{"formula": "amorphous Si36F8O68 representing fluorosilicate glass (SiOF) with 7 at.% F", "case": "one NO molecule, at rest in the lowest-energy site of one cell, centered 2.95 Å from the nearest atom of the pristine glass, shortest contact N–O 2.88 Å", "xc": "r2SCAN+rVV10", "remark": "the glass is a bond-switching model; the search can miss sites where the gas takes an electron or reacts", "maximum guest harmonic frequency in the frozen-host approximation [cm-1]": 1980, "2nd highest guest harmonic frequency in the frozen-host approximation [cm-1]": 140, "3rd largest harmonic wavenumber of the guest species with the host immobilized [cm-1]": 110, "4th highest harmonic frequency of the guest (host atoms fixed) [cm-1]": 90, "5th highest harmonic frequency of the guest (host atoms fixed) [cm-1]": 70, "6th highest harmonic frequency of the guest (host atoms fixed) [cm-1]": 30}
{"formula": "hydrogenated amorphous silicon carbide (SiC:H) with 42% H (modelled as Si40C44H60)", "case": "one He atom, at one cell's bottleneck, centred 1.83 Å from the nearest atom of the undisturbed glass, closest contact He to H 1.92 Å, at the transition state", "xc": "r2SCAN+rVV10", "remark": "the glass is a bond-switching model", "maximum guest harmonic frequency in the frozen-host approximation [cm-1]": 440, "2nd highest guest harmonic frequency in the frozen-host approximation [cm-1]": 250}
{"formula": "glassy SiO2", "case": "one NH3 molecule, at the transition state in the bottleneck of one simulation cell, within a ring of 9 Si and 9 O, centered 1.99 Å from the nearest atom of the unperturbed glass, shortest contact H···O 2.14 Å", "xc": "r2SCAN+rVV10", "remark": "a learned potential made the glass; a lower path may be missing", "maximum guest harmonic frequency in the frozen-host approximation [cm-1]": 3590, "2nd highest guest harmonic frequency in the frozen-host approximation [cm-1]": 3540, "3rd largest harmonic wavenumber of the guest species with the host immobilized [cm-1]": 3440, "4th highest harmonic frequency of the guest (host atoms fixed) [cm-1]": 1640, "5th highest harmonic frequency of the guest (host atoms fixed) [cm-1]": 1620, "6th highest harmonic frequency of the guest (host atoms fixed) [cm-1]": 1220}
{"formula": "organosilicate glass (SiCOH) with one methyl group to each Si (modelled as Si22C22O33H66)", "case": "one NH3 molecule, at one cell's lowest site, centred 2.28 Å from the nearest atom of the undisturbed glass, closest contact H to H 2.31 Å, at rest", "xc": "r2SCAN+rVV10", "remark": "the glass is a bond-switching model", "maximum guest harmonic frequency in the frozen-host approximation [cm-1]": 3570, "2nd highest guest harmonic frequency in the frozen-host approximation [cm-1]": 3560, "3rd largest harmonic wavenumber of the guest species with the host immobilized [cm-1]": 3440, "4th highest harmonic frequency of the guest (host atoms fixed) [cm-1]": 1640, "5th highest harmonic frequency of the guest (host atoms fixed) [cm-1]": 1630, "6th highest harmonic frequency of the guest (host atoms fixed) [cm-1]": 1030}
{"formula": "H-containing amorphous SiOCN (11 at.% H, simulated as Si40O40N18C10H14)", "case": "one CO molecule, at rest in the lowest-energy site of one cell, centered 2.73 Å from the nearest atom of the pristine glass, shortest contact O–H 2.47 Å", "xc": "r2SCAN+rVV10", "remark": "the glass is a bond-switching model; for the intact gas, which may also react with the glass", "maximum guest harmonic frequency in the frozen-host approximation [cm-1]": 2170, "2nd highest guest harmonic frequency in the frozen-host approximation [cm-1]": 160, "3rd largest harmonic wavenumber of the guest species with the host immobilized [cm-1]": 100, "4th highest harmonic frequency of the guest (host atoms fixed) [cm-1]": 90, "5th highest harmonic frequency of the guest (host atoms fixed) [cm-1]": 70, "6th highest harmonic frequency of the guest (host atoms fixed) [cm-1]": 50}
{"formula": "BPSG with an atomic ratio B:P:Si = 3:2:14 (modeled as Si28B6P4O75)", "case": "one CO molecule, at the saddle point of the bottleneck found in one amorphous cell, encircled by 7 Si, 2 B and 9 O atoms, centered 2.34 Å from the closest unperturbed network atom, C and O making the closest contact at 2.61 Å", "xc": "r2SCAN+rVV10", "remark": "the glass is a bond-switching model", "maximum guest harmonic frequency in the frozen-host approximation [cm-1]": 2150, "2nd highest guest harmonic frequency in the frozen-host approximation [cm-1]": 270, "3rd largest harmonic wavenumber of the guest species with the host immobilized [cm-1]": 210, "4th highest harmonic frequency of the guest (host atoms fixed) [cm-1]": 180, "5th highest harmonic frequency of the guest (host atoms fixed) [cm-1]": 140}
{"formula": "glassy Si4O5N2", "case": "one Ar atom, at rest in the lowest-energy site of one cell, centered 2.71 Å from the nearest atom of the pristine glass, shortest contact Ar–O 2.85 Å", "xc": "r2SCAN+rVV10", "remark": "a learned potential made the glass", "maximum guest harmonic frequency in the frozen-host approximation [cm-1]": 170, "2nd highest guest harmonic frequency in the frozen-host approximation [cm-1]": 80, "3rd largest harmonic wavenumber of the guest species with the host immobilized [cm-1]": 60}
{"formula": "Si30C10O55H30 model of organosilicate glass (SiCOH) with a methyl-to-silicon ratio of 1:3", "case": "one Ne atom, single-cell bottleneck, center-to-nearest-atom distance 2.1 Å in the pristine glass, closest approach 2.25 Å between Ne and H, evaluated at the transition state", "xc": "r2SCAN+rVV10", "remark": "the glass is a bond-switching model", "maximum guest harmonic frequency in the frozen-host approximation [cm-1]": 200, "2nd highest guest harmonic frequency in the frozen-host approximation [cm-1]": 120}
{"formula": "hydrogenated amorphous silicon nitride (SiN:H) with 20% H (modelled as Si44N62H26)", "case": "one triplet O2 molecule, at one cell's lowest site, centred 2.55 Å from the nearest atom of the undisturbed glass, closest contact O to H 2.61 Å, at rest", "xc": "r2SCAN+rVV10", "remark": "the glass is a bond-switching model; the search can miss sites where the gas takes an electron or reacts", "maximum guest harmonic frequency in the frozen-host approximation [cm-1]": 1620, "2nd highest guest harmonic frequency in the frozen-host approximation [cm-1]": 90, "3rd largest harmonic wavenumber of the guest species with the host immobilized [cm-1]": 70, "4th highest harmonic frequency of the guest (host atoms fixed) [cm-1]": 50, "5th highest harmonic frequency of the guest (host atoms fixed) [cm-1]": 40}
{"formula": "amorphous silicon nitride with excess silicon and 13 at.% incorporated H (SiN:H, simulated as Si52N56H16)", "case": "one H2O molecule, at one cell's bottleneck, in a ring of 8 Si and 6 N atoms, centred 1.73 Å from the nearest atom of the undisturbed glass, closest contact H to H 1.19 Å, at the transition state", "xc": "r2SCAN+rVV10", "remark": "the glass is a bond-switching model; for the intact gas, which may also react with the glass", "maximum guest harmonic frequency in the frozen-host approximation [cm-1]": 2710, "2nd highest guest harmonic frequency in the frozen-host approximation [cm-1]": 2430, "3rd largest harmonic wavenumber of the guest species with the host immobilized [cm-1]": 1500, "4th highest harmonic frequency of the guest (host atoms fixed) [cm-1]": 1260, "5th highest harmonic frequency of the guest (host atoms fixed) [cm-1]": 1140, "6th highest harmonic frequency of the guest (host atoms fixed) [cm-1]": 620}
{"formula": "carbon-bridged OSG (SiCOH) with bridging CH2:O = 1:3 (model Si32C16O48H32)", "case": "one N2 molecule, at rest in the lowest-energy site of one cell, centered 2.7 Å from the nearest atom of the pristine glass, shortest contact N–H 2.58 Å", "xc": "r2SCAN+rVV10", "remark": "the glass is a bond-switching model", "maximum guest harmonic frequency in the frozen-host approximation [cm-1]": 2490, "2nd highest guest harmonic frequency in the frozen-host approximation [cm-1]": 110, "3rd largest harmonic wavenumber of the guest species with the host immobilized [cm-1]": 90, "4th highest harmonic frequency of the guest (host atoms fixed) [cm-1]": 80, "5th highest harmonic frequency of the guest (host atoms fixed) [cm-1]": 70, "6th highest harmonic frequency of the guest (host atoms fixed) [cm-1]": 50}
{"formula": "porous organosilicate glass (SiCOH) with two methyl groups to three Si (modelled as Si27C18O45H54)", "case": "one NH3 molecule, at one cell's lowest site, centred 2.71 Å from the nearest atom of the undisturbed glass, closest contact H to H 2.30 Å, at rest", "xc": "r2SCAN+rVV10", "remark": "the glass is a bond-switching model", "7th highest harmonic frequency of the guest (host atoms fixed) [cm-1]": 250, "8th highest harmonic frequency of the guest (host atoms fixed) [cm-1]": 210, "9th highest harmonic frequency of the guest (host atoms fixed) [cm-1]": 150, "10th highest harmonic frequency of the guest (host atoms fixed) [cm-1]": 100, "11th highest harmonic frequency of the guest (host atoms fixed) [cm-1]": 80}
{"formula": "glassy ZrO2", "case": "one H2O molecule, at rest in the lowest-energy site of one cell, centered 1.95 Å from the nearest atom of the pristine glass, shortest contact H–O 1.36 Å", "xc": "r2SCAN+rVV10", "remark": "a learned potential made the glass; bonds of the glass change; for the intact gas, which may also react with the glass", "7th highest harmonic frequency of the guest (host atoms fixed) [cm-1]": 490, "8th highest harmonic frequency of the guest (host atoms fixed) [cm-1]": 370, "9th highest harmonic frequency of the guest (host atoms fixed) [cm-1]": 260}
{"formula": "amorphous hydrogenated silicon carbonitride (a-SiCN:H) containing 39 at.% hydrogen (Si36N22C28H54 model)", "case": "one CH4 molecule, in the transition state at the diffusion bottleneck of one model cell, within a ring of 13 silicon, 10 carbon and 3 nitrogen atoms, centred 1.67 Å from the nearest atom of the undistorted glass, with a closest contact of 1.75 Å between H and H", "xc": "r2SCAN+rVV10", "remark": "the glass is a bond-switching model", "7th highest harmonic frequency of the guest (host atoms fixed) [cm-1]": 1350, "8th highest harmonic frequency of the guest (host atoms fixed) [cm-1]": 1340, "9th highest harmonic frequency of the guest (host atoms fixed) [cm-1]": 1310, "10th highest harmonic frequency of the guest (host atoms fixed) [cm-1]": 420, "11th highest harmonic frequency of the guest (host atoms fixed) [cm-1]": 360, "12th highest harmonic frequency of the guest (host atoms fixed) [cm-1]": 280}
{"formula": "amorphous SiO2 (OH/Si = 1/6, modeled as Si36O75H6)", "case": "one Ne atom, at the transition state in the bottleneck of one simulation cell, within a ring of 7 Si and 7 O, centered 2.1 Å from the nearest atom of the unperturbed glass, shortest contact Ne···O 2.34 Å", "xc": "r2SCAN+rVV10", "remark": "the glass is a bond-switching model", "maximum guest harmonic frequency in the frozen-host approximation [cm-1]": 270, "2nd highest guest harmonic frequency in the frozen-host approximation [cm-1]": 180}
{"formula": "hydrogenated amorphous silicon, with 10% H (modelled as H12Si108)", "case": "one CH4 molecule, at one cell's lowest site, centred 2.53 Å from the nearest atom of the undisturbed glass, closest contact H to H 2.21 Å, at rest", "xc": "r2SCAN+rVV10", "remark": "a learned potential made the glass", "7th highest harmonic frequency of the guest (host atoms fixed) [cm-1]": 1300, "8th highest harmonic frequency of the guest (host atoms fixed) [cm-1]": 1300, "9th highest harmonic frequency of the guest (host atoms fixed) [cm-1]": 1290, "10th highest harmonic frequency of the guest (host atoms fixed) [cm-1]": 270, "11th highest harmonic frequency of the guest (host atoms fixed) [cm-1]": 200, "12th highest harmonic frequency of the guest (host atoms fixed) [cm-1]": 170}